Simulation summary

TaTe4I [P-1]; r2SCAN+D4; electron effective mass m*: 0.99 m₀
CaPdCuGe2 [I-4m2]; GGA-PBEsol; V/N: 17.7 Å³ per atom
TiB2 [I41/amd]; r2SCAN meta-GGA; calculated density: 4.55 g/cm3; E_coh: 6.78 eV/atom; DOS at the Fermi level: 0.048 per eV per atom [measured: TiB2 (P6/mmm): cohesive energy = 1860 kJ/mol; TiB2 (hexagonal, P6/mmm): density = 4.49 g/cm³]
ZrSiTe [P4/nmm]; phonons alone in PBEsol, at 300 K; electron mean free path at 300 K: 32.0 nm
Ag5AsS4Cl2 [Amm2, orthorhombic]; DD-RSH-CAM with spin-orbit coupling; calculated electronic band gap: 2.61 eV
Ba2B3S6Br [P-6]; HSE06 hybrid DFT (remark: without LO-TO splitting); ω_max(Γ): 961 1/cm
LiNaS [P4/nmm, tetragonal]; r2SCAN meta-GGA; calculated density: 1.97 g/cm3; energy relative to competing phases: -10 meV atom⁻¹; E_coh: 3.27 eV/atom
Rb2TeO3 [P-3]; r2SCAN with independent particles and HSE06's gap; ε∞ (IPA): 2.90; Vd: 30.4; polarization anisotropy of the absorption onset: 0.21 eV; absorption coefficient at 589 nm: 0.00 per μm